Gd3AlO6 in Cmc21
functional: r²SCAN+rVV10, for one domain at 0 K
abs(d_33): 1.0 pC/N